Computed values

Er3P4Pd7 (C2/m) was studied in r2SCAN (remark: 4f moments left out), where its magnetic moment per atom equals 0.00 μB/atom.

Within r2SCAN, GeMgNi (F-43m) is found to have a magnetic moment per atom of 0.00 μB/atom.

Within HSEsol, CuPS (Cm) is found to have a magnetic moment per atom of 0.00 μB/atom.

Within r2SCAN, K2Sn4Sr (P21/m) is found to have a magnetic moment per atom of 0.00 μB/atom.

Au2PtRb2 (Immm) was studied in r2SCAN, where its magnetic moment per atom equals 0.00 μB/atom.

CuSi4P3 (Cc) was studied in r2SCAN, where its magnetic moment per atom equals 0.00 μB/atom.

Within r2SCAN+U, CrF6Li2 (P21/c) (remark: the magnetic order is undecided) is found to have a magnetic moment per atom of 0.22 μB/atom.

thorium titanate (ThTi2O6) (C2/m) was studied in HSE06, where its magnetic moment per atom equals 0.00 μB/atom.

VFeB2 (Imma) was studied in r2SCAN, where its magnetic moment per atom equals 0.50 μB/atom.

H4Mg4NiSi (P-42m) was studied in r2SCAN, where its magnetic moment per atom equals 0.00 μB/atom.

Within r2SCAN, Pd2ClF3 (P-1) is found to have a magnetic moment per atom of 0.00 μB/atom.

Within r2SCAN+rVV10, H6K2NaRe (Fm-3m) is found to have a magnetic moment per atom of 0.00 μB/atom.